Q: What does hybrid DFT (HSE06) give for Ag<sub>2</sub>ZnSiSeS<sub>3</sub> [P1]?
A: The E<sub>mix</sub> (ref. Ag<sub>2</sub>ZnSiSe<sub>4</sub> and Ag<sub>2</sub>ZnSiS<sub>4</sub>, both I-4) is 3.396 meV atom⁻¹.